First-principles data

Within r²SCAN on HSE06 geometries, Sc_Sn in tetragonal rutile SnO2 (charge 0, spin 1/2, about Cs symmetry, nucleus: Sn with 6 O at 2.06 to 2.08 Å, 4.8 Å from the atom with the most spin, mean of 2 alike) (remark: the isotropic part lacks core polarization) is found to have a ¹¹⁹Sn isotropic hyperfine parameter of 26.0 MHz and an axial component b of the tin-119 hyperfine tensor (A∥ = A_iso + 2b) of -0.34 MHz.